## Cl-covered Si(001)-2×1, strained by +1.5% in its plane, reaction GeH4(g) + Cl* → H* + GeH3Cl(g) (exchange with a surface group; the two bonds swap partners) at a surface Si atom, 2.44 nm² cell
r²SCAN+rVV10 results
H-Si distance at the transition state (a bond that the reaction forms): 1.58 Å
Ge-Cl distance at the transition state (a bond that the reaction forms): 2.62 Å
H-Ge distance at the transition state (a bond that the reaction breaks): 1.84 Å
Si-Cl distance at the transition state (a bond that the reaction breaks): 2.49 Å
lower bound on the transition state's imaginary frequency: 289 cm-1